a fit to the RPA's screening (on r2SCAN's bands) run on tetragonal BiOF (bismuth oxyfluoride) (P42/m) finished: inverse range of the screening = 1.24 Å⁻¹
a fit to the RPA's screening (on r2SCAN's bands) run on β-cristobalite AlPO4 (F-43m) finished: inverse range of the screening = 1.28 Å⁻¹
a fit to the RPA's screening (on r2SCAN's bands) run on tetragonal MgSe (magnesium selenide) (P4/nmm) finished: inverse range of the screening = 1.15 Å⁻¹
a fit to the RPA's screening (on r2SCAN's bands) run on Pb3CdZn2O6(OH)6 (P21/c) finished: inverse range of the screening = 1.37 Å⁻¹
a fit to the RPA's screening (on r2SCAN's bands) run on orthorhombic O8Ti3Zn2 (Cmce) finished: inverse range of the screening = 1.40 Å⁻¹
a fit to the RPA's screening (on r2SCAN's bands) run on P2O5 (C2221) finished: inverse range of the screening = 1.37 Å⁻¹
a fit to the RPA's screening (on r2SCAN's bands) run on trigonal S2TeZn3 (P31) finished: inverse range of the screening = 1.24 Å⁻¹
a fit to the RPA's screening (on r2SCAN's bands) run on Ca2SiO4 (Cm) finished: inverse range of the screening = 1.41 Å⁻¹
a fit to the RPA's screening (on r2SCAN's bands) run on YAl(BO3)2 (P63/m) finished: inverse range of the screening = 1.47 Å⁻¹
a fit to the RPA's screening (on r2SCAN's bands) run on antifluorite K2O (Fm-3m) finished: inverse range of the screening = 1.28 Å⁻¹
a fit to the RPA's screening (on r2SCAN's bands) run on α-niobium oxyphosphate finished: inverse range of the screening = 1.38 Å⁻¹
a fit to the RPA's screening (on r2SCAN's bands) run on orthorhombic Na2P3Rb3Si (Cmce) finished: inverse range of the screening = 1.13 Å⁻¹
a fit to the RPA's screening (on r2SCAN's bands) run on orthorhombic Bi6Br6NiO12Sr5 (Amm2) finished: inverse range of the screening = 1.27 Å⁻¹
a fit to the RPA's screening (on r2SCAN's bands) run on tetragonal As4Ga2SiZn (I-4) finished: inverse range of the screening = 1.21 Å⁻¹
a fit to the RPA's screening (on r2SCAN's bands) run on triclinic K4O4Pb (P-1) finished: inverse range of the screening = 1.27 Å⁻¹
a fit to the RPA's screening (on r2SCAN's bands) run on perovskite barium zirconium sulfide finished: inverse range of the screening = 1.26 Å⁻¹